DFT results

compound	space group	system	theory	remark	result
Ta3Ru	Pm-3n	Pd substituting for Ru, 1 in 8	r2SCAN	-	near-Fermi-level density of states (DOS, window half-width ≈ 0.4 eV) 0.571 states/eV per atom
Zr6AgIn	Pm-3	neutral Ag vacancy, 32-atom cell	PBEsol	-	near-Fermi-level density of states (DOS, window half-width ≈ 0.4 eV) 1.032 states/eV per atom
NiCo3Ru2	Pm	-	GAM	-	near-Fermi-level density of states (DOS, window half-width ≈ 0.4 eV) 1.181 states/eV per atom; DOS spin polarization near EF -30.06 %; largest local magnetic moment (spin contribution) 1.891 μ_B
ZnAuMg2Ba	I4mm	neutral barium antisite on the magnesium site, periodic cell with 25 atoms	HSE06	-	near-Fermi-level density of states (DOS, window half-width ≈ 0.4 eV) 0.560 states/eV per atom
TaMo3S4Se4	Pm	-	rev-vdW-DF2	-	near-Fermi-level density of states (DOS, window half-width ≈ 0.4 eV) 0.309 states/eV per atom
SnRh2Sc3	P4/mmm	-	PBEsol	-	near-Fermi-level density of states (DOS, window half-width ≈ 0.4 eV) 0.515 states/eV per atom
A15 IrTi3	-	-	HSE12s	-	near-Fermi-level density of states (DOS, window half-width ≈ 0.4 eV) 0.941 states/eV per atom
BiRuSc2	P4/mmm	manganese on the scandium site, substituted fraction x = 1/16	r2SCAN	-	near-Fermi-level density of states (DOS, window half-width ≈ 0.4 eV) 0.329 states/eV per atom; DOS spin polarization near EF 2.60 %; cell spin magnetic moment 4.771 μ_B; largest local magnetic moment (spin contribution) 4.243 μ_B
InNiCoZr	F-43m	-	PBEsol	-	near-Fermi-level density of states (DOS, window half-width ≈ 0.4 eV) 0.822 states/eV per atom; DOS spin polarization near EF -9.56 %; largest local magnetic moment (spin contribution) 0.622 μ_B
copper germanium telluride (Cu2GeTe3)	Cm	tin on the germanium site, substituted fraction x = 1/5	HSE06	-	near-Fermi-level density of states (DOS, window half-width ≈ 0.4 eV) 0.089 states/eV per atom
Hf2ZrIrAu2Al3	Amm2	neutral Hf-on-Al antisite (site 2 of 2), 36-atom cell	OFR2	-	near-Fermi-level density of states (DOS, window half-width ≈ 0.4 eV) 0.495 states/eV per atom
Nb3TaTi4Te4	I4mm	-	r²SCAN+D3(BJ)	-	near-Fermi-level density of states (DOS, window half-width ≈ 0.4 eV) 0.688 states/eV per atom; ΔH_mix relative to TiNbTe (P4/nmm) and TiTaTe (P4/nmm) -0.391 meV per atom
Zn3Cu2	Fdd2	neutral interstitial carbon atom, periodic cell with 30 atoms	HSE06	-	near-Fermi-level density of states (DOS, window half-width ≈ 0.4 eV) 0.173 states/eV per atom
Pt3ScLa2Si4	P-4m2	neutral scandium antisite on the platinum site (4-fold site), periodic cell with 30 atoms	optB88-vdW	-	near-Fermi-level density of states (DOS, window half-width ≈ 0.4 eV) 0.429 states/eV per atom
Al9Cu2Pt4	P3m1	mercury on the aluminum site (site 6 of 9), substituted fraction x = 1/27	HSE06	-	near-Fermi-level density of states (DOS, window half-width ≈ 0.4 eV) 0.163 states/eV per atom
Zn3Co2Hf3	P31m	-	r2SCAN	-	near-Fermi-level density of states (DOS, window half-width ≈ 0.4 eV) 0.643 states/eV per atom
Ga16Pt11NiSr4	I4mm	-	rev-vdW-DF2	-	near-Fermi-level density of states (DOS, window half-width ≈ 0.4 eV) 0.433 states/eV per atom
CuCo2Y5	Fmmm	neutral interstitial boron atom, periodic cell with 32 atoms	PBEsol	doubtful: it relaxed to a cell whose proportions differ from the given one's by over 8%	near-Fermi-level density of states (DOS, window half-width ≈ 0.4 eV) 1.022 states/eV per atom
RhNbP	Pnma	neutral interstitial oxygen atom, periodic cell with 24 atoms	r2SCAN	-	near-Fermi-level density of states (DOS, window half-width ≈ 0.4 eV) 0.517 states/eV per atom
L12 Co3V	-	lead on the vanadium site, substituted fraction x = 1/8	r2SCAN	-	near-Fermi-level density of states (DOS, window half-width ≈ 0.4 eV) 0.902 states/eV per atom
Sn2Sc5Sb	I4/mcm	neutral scandium-site vacancy (14-fold site), periodic cell with 32 atoms	r²SCAN+SOC	doubtful: the average over energy may be far from the value at the Fermi level itself, and can even change the other way	near-Fermi-level density of states (DOS, window half-width ≈ 0.4 eV) 0.954 states/eV per atom
NiTi4C2	Cmcm	aluminum on the nickel site, substituted fraction x = 1/6	LDA	-	near-Fermi-level density of states (DOS, window half-width ≈ 0.4 eV) 0.640 states/eV per atom
Y3GeTe2	C2/m	chlorine on the tellurium site (site 1 of 3), substituted fraction x = 1/12	PBEsol	-	near-Fermi-level density of states (DOS, window half-width ≈ 0.4 eV) 0.342 states/eV per atom
PtYSi	Pnma	zirconium on the yttrium site, substituted fraction x = 1/8	r2SCAN	-	near-Fermi-level density of states (DOS, window half-width ≈ 0.4 eV) 0.364 states/eV per atom
CuRh2Zr	P4/mmm	neutral interstitial carbon atom, periodic cell with 32 atoms	PBEsol	-	near-Fermi-level density of states (DOS, window half-width ≈ 0.4 eV) 0.408 states/eV per atom
RhMn3N	P-4m2	-	r2SCAN	-	near-Fermi-level density of states (DOS, window half-width ≈ 0.4 eV) 0.434 states/eV per atom; largest local magnetic moment (spin contribution) 3.334 μ_B
SrRuCuO5	C2/c	neutral Cu vacancy, 32-atom cell	optB88-vdW	-	near-Fermi-level density of states (DOS, window half-width ≈ 0.4 eV) 0.627 states/eV per atom
Ni3Pt	Cmmm	-	PBEsol	-	near-Fermi-level density of states (DOS, window half-width ≈ 0.4 eV) 1.500 states/eV per atom; DOS spin polarization near EF -52.27 %; largest local magnetic moment (spin contribution) 0.722 μ_B
CoIrTiSc	F-43m	neutral scandium antisite on the iridium site, periodic cell with 32 atoms	PBEsol	-	near-Fermi-level density of states (DOS, window half-width ≈ 0.4 eV) 0.816 states/eV per atom; DOS spin polarization near EF 8.00 %; cell spin magnetic moment 4.992 μ_B; largest local magnetic moment (spin contribution) 0.812 μ_B
Heusler AlCo2Ta	-	copper on the aluminum site, substituted fraction x = 1/8	HSE06	-	near-Fermi-level density of states (DOS, window half-width ≈ 0.4 eV) 0.375 states/eV per atom; DOS spin polarization near EF -4.35 %; cell spin magnetic moment 15.87 μ_B; largest local magnetic moment (spin contribution) 1.403 μ_B
RhNb	P4/mmm	manganese on the niobium site, substituted fraction x = 1/16	N12	-	near-Fermi-level density of states (DOS, window half-width ≈ 0.4 eV) 0.823 states/eV per atom
Y8GeP3Te4	R-3m	neutral yttrium-site vacancy (next to 1 Ge, 2 P and 3 Te), periodic cell with 32 atoms	LDA	-	near-Fermi-level density of states (DOS, window half-width ≈ 0.4 eV) 0.285 states/eV per atom